[PET-OMat-S (machine-learned potential)] AgPdSrBa in F-43m: lowest Γ-point phonon frequency excluding acoustic modes (imaginary reported as negative) = 50.06 1/cm
[MACE-MPA-0 (machine-learned potential)] Nb2Ti2N3 in C2/m: lowest Γ-point phonon frequency excluding acoustic modes (imaginary reported as negative) = 157.1 1/cm
[DFT (PBEsol)] Cu2SiTe3 in Imm2: lowest Γ-point phonon frequency excluding acoustic modes (imaginary reported as negative) = 46.21 1/cm, directionally averaged lattice thermal conductivity κ_L at 300 K = 10.12 W/mK, lattice thermal conductivity (κ_xx + κ_yy + κ_zz)/3 at 300 K with one isotope per element = 10.40 W/mK
[r2SCAN meta-GGA] ordered Mg0.5Cd0.25Zn0.25Te in R3m: lowest Γ-point phonon frequency excluding acoustic modes (imaginary reported as negative) = 25.53 1/cm
[MACE-MPA-0 (machine-learned potential)] MoGeSi in I4mm: lowest Γ-point phonon frequency excluding acoustic modes (imaginary reported as negative) = 177.6 1/cm
[HSE06 hybrid DFT] AuAgSrGe2 in I-4m2: lowest Γ-point phonon frequency excluding acoustic modes (imaginary reported as negative) = 45.98 1/cm
[r2SCAN meta-GGA] Ru3W in P6_3/mmc: lowest Γ-point phonon frequency excluding acoustic modes (imaginary reported as negative) = 92.03 1/cm
[r2SCAN+D3(BJ)] SnPtS3Se in Cm, +2% uniaxial strain along [001]: lowest Γ-point phonon frequency excluding acoustic modes (imaginary reported as negative) = 93.47 1/cm
[r2SCAN meta-GGA] AuK4Br2Cl in P2/m: lowest Γ-point phonon frequency excluding acoustic modes (imaginary reported as negative) = 36.01 1/cm, direction-averaged optical dielectric constant = 2.711, directionally averaged long-wavelength refractive index = 1.646
[MACE-MPA-0 (machine-learned potential)] AlB6N4P3 in R3m, -1.5% biaxial strain in the (0001) plane: lowest Γ-point phonon frequency excluding acoustic modes (imaginary reported as negative) = 88.19 1/cm
[r2SCAN+D3(BJ)] F in I4/m: lowest Γ-point phonon frequency excluding acoustic modes (imaginary reported as negative) = -67.46 1/cm
[HSE06 hybrid DFT] LaCuTe in P-6m2, on the lattice of LaPdTe: lowest Γ-point phonon frequency excluding acoustic modes (imaginary reported as negative) = -52.62 1/cm
[DFT (PBEsol)] Mg4SbPN6 in Cm: lowest Γ-point phonon frequency excluding acoustic modes (imaginary reported as negative) = 175.9 1/cm, direction-averaged optical dielectric constant = 4.882, directionally averaged long-wavelength refractive index = 2.209
[DFT-LDA] TiSTe in P-3m1, under biaxial strain of -4.5% in the (0001) plane: lowest Γ-point phonon frequency excluding acoustic modes (imaginary reported as negative) = 46.61 1/cm
[r2SCAN meta-GGA] ordered SrS0.2Se0.8 in I4/mmm, at p = 3 GPa: lowest Γ-point phonon frequency excluding acoustic modes (imaginary reported as negative) = 43.71 1/cm, direction-averaged optical dielectric constant = 4.728, directionally averaged long-wavelength refractive index = 2.174, birefringence Δn (n_e − n_o) = -0.002
[AM05] W3Fe in Fm-3m (remark: not the ground state): lowest Γ-point phonon frequency excluding acoustic modes (imaginary reported as negative) = 156.7 1/cm
[MACE-MPA-0 (machine-learned potential)] PdFe4Hf in F-43m: lowest Γ-point phonon frequency excluding acoustic modes (imaginary reported as negative) = 121.5 1/cm
[HSE06 hybrid DFT] CGe2Si5 in I-42m, +1.5% shear, axes [110] and [001]: lowest Γ-point phonon frequency excluding acoustic modes (imaginary reported as negative) = 155.4 1/cm
[PET-OMat-S (machine-learned potential)] Co5W in P-62m, using the CuCo5 cell parameters: lowest Γ-point phonon frequency excluding acoustic modes (imaginary reported as negative) = 148.7 1/cm
[r2SCAN meta-GGA] CuLaO3 in R-3c: lowest Γ-point phonon frequency excluding acoustic modes (imaginary reported as negative) = 54.99 1/cm
[optB86b-vdW] CuV in P4/mmm: lowest Γ-point phonon frequency excluding acoustic modes (imaginary reported as negative) = 191.1 1/cm
[rVV10] TiSeTe in C2/m: lowest Γ-point phonon frequency excluding acoustic modes (imaginary reported as negative) = 75.65 1/cm
[PET-OMat-S (machine-learned potential)] Ti7Ge in Pm-3: lowest Γ-point phonon frequency excluding acoustic modes (imaginary reported as negative) = 78.42 1/cm
[DFT (PBEsol)] Li4SrSb2 in R-3m, +4.5% shear strain between [1-100] and [0001]: lowest Γ-point phonon frequency excluding acoustic modes (imaginary reported as negative) = 64.63 1/cm